Compound  Symmetry  Case  Theory  Result
Mo2IrCo  P4/mmm  -  DFT (r2SCAN)  elastic stiffness c13 214.7 GPa; elastic stiffness c33 501.5 GPa; elastic stiffness c44 193.1 GPa; Poisson's ratio (Voigt–Reuss–Hill average) 0.284; vL (polycrystal) 6.167 km/s; aggregate shear-wave velocity VS 3.389 km/s
B2PN  I-42d  -  GFN1-xTB (tight binding)  elastic stiffness c13 138.8 GPa; elastic stiffness c33 442.6 GPa; elastic stiffness c44 242.8 GPa; Poisson's ratio (Voigt–Reuss–Hill average) 0.171; Vickers hardness predicted by an empirical model 30.98 GPa; vL (polycrystal) 12.74 km/s
CdScPS  R3m  -  DFT (r2SCAN)  elastic stiffness c13 49.56 GPa; elastic stiffness c33 99.70 GPa; elastic stiffness c44 11.37 GPa; Poisson's ratio (Voigt–Reuss–Hill average) 0.395; vL (polycrystal) 4.793 km/s; aggregate shear-wave velocity VS 1.994 km/s
PbAgTeF  P4/nmm  -  SOGGA  elastic stiffness c13 51.69 GPa; elastic stiffness c33 65.04 GPa; elastic stiffness c44 29.09 GPa; Poisson's ratio (Voigt–Reuss–Hill average) 0.336; vL (polycrystal) 3.205 km/s; aggregate shear-wave velocity VS 1.594 km/s
TaMoC2  P-6m2  -  DFT (PBEsol)  elastic stiffness c13 167.3 GPa; elastic stiffness c33 828.6 GPa; elastic stiffness c44 172.2 GPa; Poisson's ratio (Voigt–Reuss–Hill average) 0.262; vL (polycrystal) 7.133 km/s; aggregate shear-wave velocity VS 4.049 km/s
Cu2CdSiSe4  I-42m  -  DFT (PBEsol)  elastic stiffness c13 58.63 GPa; elastic stiffness c33 85.83 GPa; elastic stiffness c44 35.01 GPa; Poisson's ratio (Voigt–Reuss–Hill average) 0.337; vL (polycrystal) 4.341 km/s; aggregate shear-wave velocity VS 2.153 km/s
AlB2-type VB2  -  -  DFT (PBEsol)  elastic stiffness c13 134.9 GPa; elastic stiffness c33 510.3 GPa; elastic stiffness c44 242.2 GPa; Poisson's ratio (Voigt–Reuss–Hill average) 0.168; vL (polycrystal) 11.06 km/s; aggregate shear-wave velocity VS 6.987 km/s
SrLa2Te2F4  I4/mmm  -  DFT (PBEsol)  elastic stiffness c13 53.05 GPa; elastic stiffness c33 104.8 GPa; elastic stiffness c44 42.63 GPa; Poisson's ratio (Voigt–Reuss–Hill average) 0.271; vL (polycrystal) 4.523 km/s; aggregate shear-wave velocity VS 2.537 km/s
Ba2PdSe  R-3m  -  DFT (LDA)  elastic stiffness c13 33.69 GPa; elastic stiffness c33 58.94 GPa; elastic stiffness c44 26.58 GPa; Poisson's ratio (Voigt–Reuss–Hill average) 0.316; vL (polycrystal) 3.316 km/s; aggregate shear-wave velocity VS 1.719 km/s
NbOF2  P4/mmm  -  DFT (PBEsol)  elastic stiffness c13 28.87 GPa; elastic stiffness c33 548.1 GPa; elastic stiffness c44 27.59 GPa; Poisson's ratio (Voigt–Reuss–Hill average) 0.326; vL (polycrystal) 7.536 km/s; aggregate shear-wave velocity VS 3.829 km/s
CsKCa2Sb2  P4mm  -  DFT (PBEsol)  elastic stiffness c13 13.67 GPa; elastic stiffness c33 29.58 GPa; elastic stiffness c44 4.50 GPa; median optical transition energy E_med 3.306 eV; Poisson's ratio (Voigt–Reuss–Hill average) 0.308; vL (polycrystal) 2.975 km/s
VPd6In  P4/mmm  -  DFT (r2SCAN)  elastic stiffness c13 140.5 GPa; elastic stiffness c33 217.8 GPa; elastic stiffness c44 87.46 GPa; maximum spin magnetic moment on a single atom 1.514 μB; Poisson's ratio (Voigt–Reuss–Hill average) 0.331; vL (polycrystal) 4.842 km/s
SrMnSi  P4/nmm  -  DFT (PBEsol)  elastic stiffness c13 18.86 GPa; elastic stiffness c33 34.68 GPa; elastic stiffness c44 18.98 GPa; maximum spin magnetic moment on a single atom 2.100 μB; MAE per atom (> 0 for easy axis) 0.185 meV/atom; magnetocrystalline anisotropy constant K (K > 0 for an easy axis) 1.278 MJ/m³
CaLaZn  I4mm  -  vdW-DF-cx  elastic stiffness c13 26.68 GPa; elastic stiffness c33 57.30 GPa; elastic stiffness c44 29.12 GPa; Poisson's ratio (Voigt–Reuss–Hill average) 0.225; vL (polycrystal) 3.805 km/s; aggregate shear-wave velocity VS 2.266 km/s
Al6N5Sb  R3  -  DFT (r2SCAN)  elastic stiffness c13 85.13 GPa; elastic stiffness c33 279.2 GPa; elastic stiffness c44 72.67 GPa; Poisson's ratio (Voigt–Reuss–Hill average) 0.273; vL (polycrystal) 8.147 km/s; aggregate shear-wave velocity VS 4.554 km/s
ZrGaAl2  P4/mmm  -  vdW-DF2  elastic stiffness c13 58.32 GPa; elastic stiffness c33 108.9 GPa; elastic stiffness c44 39.36 GPa; Poisson's ratio (Voigt–Reuss–Hill average) 0.301; vL (polycrystal) 5.153 km/s; aggregate shear-wave velocity VS 2.751 km/s
VS2H  R3m  -  DFT (LDA)  elastic stiffness c13 15.73 GPa; elastic stiffness c33 42.48 GPa; elastic stiffness c44 19.69 GPa; Poisson's ratio (Voigt–Reuss–Hill average) 0.217
GaAl4P2As3  I-4m2  -  DFT (r2SCAN)  elastic stiffness c13 59.07 GPa; elastic stiffness c33 126.7 GPa; elastic stiffness c44 62.54 GPa; Poisson's ratio (Voigt–Reuss–Hill average) 0.250; Vickers hardness predicted by an empirical model 7.388 GPa; vL (polycrystal) 6.448 km/s
CoPtNi2Ag4  I4mm  -  DFT (PBEsol)  elastic stiffness c13 140.0 GPa; elastic stiffness c33 199.3 GPa; elastic stiffness c44 75.02 GPa; maximum spin magnetic moment on a single atom 1.860 μB; Poisson's ratio (Voigt–Reuss–Hill average) 0.361; vL (polycrystal) 4.450 km/s
InScN2  P-3m1  -  rev-vdW-DF2  elastic stiffness c13 97.19 GPa; elastic stiffness c33 222.6 GPa; elastic stiffness c44 95.22 GPa; Poisson's ratio (Voigt–Reuss–Hill average) 0.324; vL (polycrystal) 6.426 km/s; aggregate shear-wave velocity VS 3.278 km/s
W2RuNi  P4/mmm  -  DFT (r2SCAN)  elastic stiffness c13 220.8 GPa; elastic stiffness c33 460.1 GPa; elastic stiffness c44 174.6 GPa; Poisson's ratio (Voigt–Reuss–Hill average) 0.312
Ba4AsTe2I  I4/mmm  -  DFT (r2SCAN)  elastic stiffness c13 10.26 GPa; elastic stiffness c33 58.41 GPa; elastic stiffness c44 11.23 GPa; Poisson's ratio (Voigt–Reuss–Hill average) 0.258; vL (polycrystal) 3.236 km/s; aggregate shear-wave velocity VS 1.849 km/s
TiAg  P4/mmm  -  DFT (PBEsol)  elastic stiffness c13 104.6 GPa; elastic stiffness c33 194.3 GPa; elastic stiffness c44 76.78 GPa; Poisson's ratio (Voigt–Reuss–Hill average) 0.357; vL (polycrystal) 4.783 km/s; aggregate shear-wave velocity VS 2.257 km/s
Ag2CuAl  P4/mmm  on the lattice of Ni2CuAl  DFT (PBEsol)  elastic stiffness c13 438.6 GPa; elastic stiffness c33 465.8 GPa; elastic stiffness c44 211.3 GPa; Poisson's ratio (Voigt–Reuss–Hill average) 0.396; vL (polycrystal) 7.186 km/s; aggregate shear-wave velocity VS 2.985 km/s